At the DFT (r2SCAN) level, Ag substituting for Ru at the Σ3 (111)[1-10] symmetric tilt grain boundary in CsCl-type RuAl (1.62 solute atoms per nm²) (remark: not checked against measurements; the solute's site lies off the boundary plane) shows a minimum E_seg with respect to an equivalent bulk RuAl site (negative if bound) of 0.30 eV.